We ran DD-r²SCANH on K3BP2 (C2/c) and found that its Eg^dir − Eg (DD-r2SCANH) is 0.19 eV.
We ran PBE on Pd2GaAl2 (P-3m1) and found that its formation enthalpy is -0.7 eV atom⁻¹.
We ran an independent-particle absorption spectrum (r²SCAN+rVV10, shifted to HSE06's gap) on RbCuCdI6 (P2) and found that its birefringence Δn at 589 nm is 0.789 and its theoretical energy of the absorption threshold above the fundamental gap is 0.05 eV.
When Rh3Lu (Pm-3m, #221) is calculated with PBEsol, the ρph(300 K) along the most conductive axis is 15.71 μΩ cm, the electrical resistivity anisotropy ratio (max/min) is 1.00, the phonon contribution to the electrical resistivity at 77 K (Ziman formula) is 2.69 μΩ cm, the temperature coefficient of resistivity (TCR) due to electron-phonon scattering at 300 K is 0.35 % per K, the electron momentum relaxation time at 300 K (Drude model) is 9.2 fs and the plasma frequency (PBEsol) is 5.83 eV.
We ran r2SCAN on LiCaSb (Pnma) and found that its conduction-band density of states effective mass is 1.05 m0, its electron effective mass in the lightest direction is 0.29 m0, its heaviest principal electron mass is 1.10 m0, its CB to CB+1 separation ΔE at the CBM k-point is 0.57 eV, its density of states effective mass of holes mdh is 0.36 m0 and its mh* along the lightest direction is 0.15 m0.
We ran r2SCAN on SrMg5Sb2As2 (P-3m1) and found that its theoretical bandgap is 1.2 eV.
We ran r²SCAN+rVV10 on Cs2As2P (Fmmm, #69) and found that its density ρ is 3.93 g/cc, its E_hull (compound itself excluded from the hull) is 19 meV/atom and its E_coh per atom is 2.83 eV atom⁻¹.
When Hf2BTe MAX phase is calculated with r²SCAN, from the optical spectrum, the plasma frequency of the Drude term is 4.17 eV.